MgAl₂SnO₆ (P3̄m1) / LAK / median of the optical transition energies: 11.30 eV
Ta₇Ni (Im3̄m), +0.75% (110) biaxial strain / MACE-MPA-0 (machine-learned potential) / strain energy per atom: 1.463 meV/atom / direction-averaged in-plane stress σip (positive for tension): 1.776 GPa
TiNb₁₁ (Cmmm) / PBEsol / calculated bandgap energy: 0.00 eV
Sc₃PtCu₂Al₃ (P6̄2m) / vdW-DF (remark: doubtful: it includes the strain energy of another functional's geometry) / heat of formation: -0.68 eV/atom
Mo₂GeSe₆ (C2/m), lattice fixed to that of Mo₂PtSe₆ / TASK / density of states within about 0.2 eV of the Fermi energy: 0.235 states/eV per atom
UCo₄In (F4̄3m) / r2SCAN (remark: doubtful) / density of states within about 0.2 eV of the Fermi energy: 1.165 states/eV per atom / spin polarization near the Fermi level: -48.87 % / maximum atom-resolved spin moment: 2.329 μ_B
LiAg₂PCl₆ (R3) / r2SCAN (remark: doubtful) / hole effective mass (harmonic mean over directions): 1.674 m_0
AlB₄N₅ (I4̄m2), -1% (100) biaxial strain / r2SCAN / hole effective mass (harmonic mean over directions): 0.944 m_0 / strain energy per atom: 4.066 meV/atom / direction-averaged in-plane stress σip (positive for tension): -9.318 GPa
CrNb₃C₂N₂ (P3m1) / HSE06 / calculated bandgap energy: 0.00 eV
C40 TiSi₂, +1% axial strain in the [11̄00] direction / revTPSS / density of states within about 0.2 eV of the Fermi energy: 0.397 states/eV per atom
K₃BAs₂ (C2/c) / HSE12 / calculated minimum direct energy gap: 2.634 eV
Sc₃Zr₃MnSb₂ (P6̄2m), 3 GPa / r2SCAN / net magnetic moment μ: 0.23 μ_B/atom
Al₂B₂P₃Sb (R3m) / HSE06 / calculated bandgap energy: 1.23 eV
BaMgZn₅P₂ (P4/mmm) / MACE-MPA-0 (machine-learned potential) / Hill-averaged shear modulus GH: 21.86 GPa / E_Hill: 57.56 GPa / elastic constant C11: 97.47 GPa / elastic constant C12: 37.46 GPa / elastic constant C13: 28.23 GPa / elastic constant C33: 89.53 GPa
FeCo₃Pt (P2₁/m), 12 GPa / PBEsol / density of states within about 0.2 eV of the Fermi energy: 0.982 states/eV per atom / maximum atom-resolved spin moment: 2.521 μ_B
TaW7 (Immm) / r2SCAN / Debye temperature from elastic constants: 370.7 K
Hf₃NiO (Cmcm) / r²SCAN+rVV10 / calculated bandgap energy: 0.00 eV
TaAlGe (I4mm) / PBEsol+SOC / heat of formation: -0.15 eV/atom
Fr₂KI₃ (P3̄m1), P3m1 ordering, 33% unlike pairs / HSE06 / heat of formation: -1.67 eV/atom
MnCo2Ge (Fm-3m), +3% biaxial strain in the (001) plane / r2SCAN / direction-averaged in-plane stress σip (positive for tension): 8.074 GPa
C₉H₈BrNS (P1̄), 0.5 GPa / TASK (remark: doubtful: the cells may differ in a second way, such as a distortion that only some of them made, so their differences needn't come from the stated change) / hole effective mass (harmonic mean over directions): 3.623 m_0
ordered Zr₀.₅Ti₀.₅SeTe (P3̄m1) / r2SCAN / density of states within about 0.2 eV of the Fermi energy: 0.461 states/eV per atom
KMnF₂Cl₂ (P4/mmm) / MACE-MPA-0 (machine-learned potential) / atomic volume: 21.9 A^3/atom
BaAg2InSe4 (I-42m) / PBEsol / elastic constant C33: 49.54 GPa / elastic constant C44: 13.73 GPa / Poisson's ratio (Voigt–Reuss–Hill average): 0.335 / vL (polycrystal): 3.380 km s⁻¹ / speed of sound (shear waves, polycrystal): 1.685 km s⁻¹ / Debye temperature from elastic constants: 189.4 K
AgCuPS4 (I-4), -0.75% biaxial strain in the (001) plane / LDA / density of states within about 0.2 eV of the Fermi energy: 0.642 states/eV per atom
ordered Ga₀.₆Al₀.₄P₀.₈As₀.₂ (R3m), +1% (0001) biaxial strain / r2SCAN / hole effective mass (harmonic mean over directions): 0.261 m_0
TaTiCo₆ (I4mm) / GAM (remark: doubtful) / heat of formation: -0.03 eV/atom
CO₂ (Fm3̄m) / RPA@r²SCAN / heat of formation: 2.41 eV/atom
YCu2BiO2Se2 (Cmm2), at 5 GPa / r2SCAN / atomic volume: 16.0 A^3/atom
Na4Ta3NbO12 (Im-3m) / HSE06 / calculated minimum direct energy gap: 3.509 eV
YF₃ (Pmmn) / HSE06 / calculated bandgap energy: 9.23 eV
Cd4Mg3ZnS2Te6 (Cm), +1.5% shear strain between [010] and [100] / r2SCAN / average nearest-neighbor distance ⟨dNN⟩: 2.670 Å / shortest Mg–neighbor distance in the first coordination shell: 2.607 Å / longest Mg–X distance (X = first-shell neighbor): 2.824 Å